GGA-PBE predicts that cubic WNb [Pm3̄m] has a volume of 17 Å³ per atom.

PET-OMat-S (machine-learned potential) predicts that cubic NiPtSi [F4̄3m] (at a pressure of 5 GPa) (remark: without LO-TO splitting) has a top optical phonon of 277 cm⁻¹.

GGA-PBE predicts that cubic NbLuBa₂O₆ [Fm3̄m] has a bulk modulus of 142 GPa.

GGA-PBEsol gives trigonal Al₂Nb₃Ti₃C₄ [P3̄m1] a volume of 13 Å³ per atom.